Calculated properties

orthorhombic Cs₂NaInBi₂ in Ibam / r2SCAN+rVV10 / ΔE_f -0.57 eV atom⁻¹
monoclinic K₆Ti₂OS₆ in P2₁/c / r2SCAN+rVV10 / per-atom electron population of the occupied S(3p) states 5.0 / barycentre of the filled part of the S 3p band referenced to the valence band edge E_v -1.09 eV
tetragonal LaAgOS in P4/nmm / HSE06 hybrid DFT / computed bandgap 2.38 eV
ferroelectric orthorhombic ZrO₂ / r2SCAN meta-GGA / B/G 1.92 / longitudinal speed of sound 7.62 km s⁻¹ / transverse sound velocity 4.22 km s⁻¹ / Debye velocity 4.70 km s⁻¹ / Debye temperature (Θ_D) 622 K / glass limit of κ_lat 1.8 W/(m K) [expt.: ZrO2 (phase not stated): longitudinal speed of sound 7020 m/s (ceramic, sample density 5.70 g/cm3), transverse speed of sound 3660 m/s (ceramic, sample density 5.70 g/cm3)]
cubic La₁₂Co₆Pt in Im-3 / r2SCAN meta-GGA / largest local spin moment inside an integration sphere 1.06 μ_B
trigonal MnRhAs₂ in P-3m1 / r2SCAN meta-GGA / ΔE_f -0.46 eV atom⁻¹
ZnInGaSeS3 in P1 / r2SCAN shifted to the HSE06 gap / n_∞ 2.38 / high-frequency dielectric constant 5.67 / n(589 nm) 2.52 / double refraction at long wavelengths 0.022 / birefringence value (Δn) at λ = 589 nm 0.027 / Abbe number 12
orthorhombic InAm₂SbO₇ in Imma / r2SCAN meta-GGA / computed smallest direct gap 0.32 eV / computed band gap with SOC 0.24 eV
Ba3Ta2S8 in P2/m / r2SCAN+rVV10 / elastic stiffness C44 16.9 GPa / elastic stiffness C55 33.0 GPa / elastic stiffness C66 9.7 GPa / elastic stiffness C15 5.5 GPa / elastic stiffness C25 0.3 GPa / elastic stiffness C35 2.8 GPa
Zr2FeZn3 in R-3m / r2SCAN meta-GGA / Bader partial charge averaged over Zr sites 1.17 e / Bader partial charge averaged over Fe sites -0.57 e / Bader partial charge averaged over Zn sites -0.59 e
orthorhombic LaYSc₄ in Cmcm / r2SCAN meta-GGA / La 5d projected DOS at the Fermi level (states/eV per La atom) 0.65 / La 4f projected DOS at the Fermi level (states/eV per La atom) 0.20 / Y 4d projected DOS at the Fermi level (states/eV per Y atom) 0.68 / Sc 3d projected DOS at the Fermi level (states/eV per Sc atom) 1.20
Sc2Ti2Sb2N in I4/mmm / r2SCAN meta-GGA / per-atom electron population of the occupied Sb(5p) states 3.9 / antimony 5p band centre (filled states only, Fermi level at zero) -3.61 eV / per-atom electron population of the occupied N(2p) states 4.2 / nitrogen 2p band centre (filled states only, Fermi level at zero) -5.11 eV
rhombohedral InSnBi in R3m / HSE06 hybrid DFT / computed band gap with SOC 0.00 eV
monoclinic TlOsHCl₆ in Cm / HSE06 hybrid DFT / computed bandgap 1.55 eV
cubic Cs₂AgYbCl₆ in Fm-3m / HSE06 hybrid DFT / computed smallest direct gap 2.59 eV
BaSr2In2 in P4/mbm / r2SCAN meta-GGA / DOS at E_F 0.73 per eV per atom